| Formula | Symmetry | Case | Functional | B<sub>0</sub> [GPa] |
|---|---|---|---|---|
| Mn<sub>2</sub>Ta<sub>5</sub> | No. 12 | - | r²SCAN | 225 |
| MnLa<sub>2</sub>O<sub>4</sub> | No. 139 | - | MACE-MPA-0 (machine-learned potential) | 111 |
| Ruddlesden-Popper barium orthostannate | No. 139 | - | HSE | 109 |
| Pb<sub>3</sub>Se<sub>4</sub> | No. 12 | - | PET-OMAD-S (machine-learned potential) | 30 |
| ScLa<sub>2</sub>Te | No. 166 | - | SevenNet-l3i5 (machine-learned potential) | 35 |
| InCu<sub>3</sub>Au<sub>4</sub> | No. 139 | - | PET-OMAD-S (machine-learned potential) | 139 |
| Al<sub>4</sub>NiCoRu<sub>2</sub> | No. 99 | - | HSE | 198 |
| CdPb<sub>4</sub>S<sub>3</sub>Se<sub>2</sub> | No. 139 | - | GGA-PBEsol | 53 |
| In<sub>5</sub>RuHf | No. 123 | - | PET-OMat-S (machine-learned potential) | 82 |
| Al<sub>3</sub>Y<sub>2</sub>BN<sub>6</sub> | No. 146 | - | PET-OMat-S (machine-learned potential) | 129 |
| chalcopyrite cadmium silicon arsenide | No. 122 | - | PET-MAD-S 1.6 (machine-learned potential) | 64 |
| Ir<sub>6</sub>MoNb | No. 187 | - | PET-OMAD-S (machine-learned potential) | 340 |
| Zn<sub>2</sub>GeSiP<sub>4</sub> | No. 82 | - | SevenNet-0 (machine-learned potential) | 71 |
| Ga<sub>2</sub>CuSc | No. 63 | - | PET-MAD-S 1.6 (machine-learned potential) | 98 |
| Hf<sub>2</sub>LaKO<sub>6</sub> | No. 123 | on the lattice of KLaTi2O6 | GGA-PBEsol | 317 |
| Al<sub>5</sub>NiCoTa | No. 25 | on the lattice of TaNbNiAl5 | MACE-MPA-0 (machine-learned potential) | 92 |
| Sn<sub>2</sub>NiAgCu | No. 156 | - | MACE-MPA-0 (machine-learned potential) | 83 |
| PdPt<sub>5</sub>Mo<sub>4</sub> | No. 123 | - | GGA-PBEsol | 285 |
| AlCa<sub>2</sub>O<sub>4</sub> | No. 139 | - | SevenNet-l3i5 (machine-learned potential) | 134 |
| Nb5Mo | P-3m1 | - | r²SCAN | 188 |
| SnV<sub>2</sub>PtS<sub>8</sub> | No. 10 | - | rVV10 | 46 |
| CuKH<sub>3</sub> | No. 139 | on the lattice of KAuH3 | r²SCAN | 7 |
| Ba2Ni2Pd2Sb3 | I-4m2 | on the lattice of Ba2Pt2Pd2Sb3 | GGA-PBEsol | 58 |
| Mo<sub>4</sub>Ta<sub>3</sub> | No. 160 | - | EAM (force field) | 233 |
| In<sub>6</sub>NSb<sub>5</sub> | No. 25 | - | PET-OMAD-S (machine-learned potential) | 46 |
| Sn<sub>2</sub>ZnLu | No. 129 | - | HISS | 69 |
| LuLi<sub>2</sub>NaP<sub>2</sub> | No. 164 | - | GGA-PBEsol | 42 |
| CuSr<sub>5</sub> | No. 123 | - | GGA-PBEsol | 16 |
| Co<sub>2</sub>Ir<sub>3</sub> | No. 65 | - | PET-OMat-S (machine-learned potential) | 257 |
| Cd<sub>2</sub>Au<sub>3</sub>PdCa<sub>2</sub> | No. 156 | on the lattice of Ca2PdAu3In2 | GGA-PBEsol | 77 |
| Mg<sub>4</sub>Na<sub>2</sub>Cs<sub>2</sub>Sb<sub>3</sub>As | No. 107 | - | HISS | 19 |
| RuV<sub>5</sub> | No. 123 | - | GGA-PBEsol | 225 |